When Tl2ZnI4 (P21) is calculated with a switching path (energies and Berry phases in r²SCAN), the ideal switching field is 3.8 MV/cm.